1. AuK2 (P63/mmc), (11-28) surface: r2SCAN+rVV10 work function φ 2.15 eV